HSE predicts that a free-standing 2D crystal of rhombohedral GeSb<sub>2</sub>Te<sub>4</sub> (GST124) in R3m (1 monolayer) (remark: doubtful) has an electron affinity χ of 4.11 eV. GGA-PBEsol gives a neutral Se vacancy (site 1 of 3) in a sheet of Mo4Se7S (36-atom cell) a z<sub>max</sub> − z<sub>min</sub> of the atomic positions of 3.404 angstrom, an avg. 1NN radial relaxation around the defect (+ outward, − inward) of -0.021 angstrom and a maximum host-atom displacement of 0.102 angstrom. r2SCAN+D3(BJ) gives a free-standing 2D crystal of monoclinic ordered MoS<sub>1.5</sub>Te<sub>0.5</sub> in Cm (2-layer slab) a cleavage energy of 0.45 J/m². GGA-PBEsol predicts that CoIr3Ga12 in Amm2 has an electronic DOS in a window of about ±0.4 eV centered on the Fermi energy of 0.273 states/eV per atom and a ΔE<sub>mix</sub> vs. P42/mnm IrGa<sub>3</sub> and P42/mnm CoGa<sub>3</sub> of -2.524 meV/atom. GGA-PBE predicts that a (0001)-oriented rhombohedral Mo<sub>2</sub>P<sub>2</sub>O surface in R-3m (18.6 Å thick) (remark: doubtful: it includes the strain energy of another functional's geometry) has an E<sub>surf</sub> of 0.59 J/m². r²SCAN predicts that a neutral vacancy on the B sublattice (4-fold site) in BIBO (bismuth triborate) (supercell of 30 atoms) has a total spin magnetic moment of the cell of 3 μB and a maximum local spin moment of 0.703 μB. PBE0 predicts that GaAl3PSb3 in Pm has a computed bandgap energy of 1.81 eV. MACE-MPA-0 (machine-learned potential) gives orthorhombic Mg<sub>2</sub>Zn<sub>2</sub>S<sub>3</sub>Te in Amm2 a G<sub>VRH</sub> of 18.64 GPa, a Young's modulus (Voigt–Reuss–Hill average) of 49.81 GPa, a max. Γ phonon freq. (computed cell) of 348.7 cm⁻¹, a ΔE<sub>mix</sub> vs. Amm2 Zn<sub>4</sub>S<sub>3</sub>Te and Amm2 Mg<sub>4</sub>S<sub>3</sub>Te of 11.61 meV/atom, a Hill-averaged Poisson ratio of 0.336 and a polycrystalline longitudinal sound velocity of 4.662 km/s. PBEsol+D3(BJ) predicts that a (11-20)-oriented lonsdaleite germanium surface (6.0 Å slab, dangling bonds saturated with H) has an ionization potential (IP) of 4.86 eV. vdW-DF-C09 predicts that Sn2S2SeTe in P3m1 has an electronic DOS in a window of about ±0.4 eV centered on the Fermi energy of 0.251 states/eV per atom. GGA-PBEsol predicts that C substituting for Ge in GeSi7 in R3 (1 in 4) has an electronic DOS in a window of about ±0.4 eV centered on the Fermi energy of 0.160 states/eV per atom. PET-OMAD-S (machine-learned potential) gives a (11-20)-oriented rhombohedral ScTiCN surface in R3m (7.8 Å thick) an E<sub>surf</sub> of 3.03 J/m².